Calculated properties

Formula & System & Method & Lowest unoccupied level of the slab (after the step, with any gaseous product gone, relative to vacuum) [eV] \\
\hline
α-cristobalite SiO$_2$(101) slab with 4.9 single Si–OH groups per square nanometer of surface & reaction O-H* + AlHMe2 → O-AlMe2* + H2 (first ligand exchange), periodic cell with a 1.63 nm² cross section & HSE06-D3(BJ)//r2SCAN+rVV10 & -1.51 \\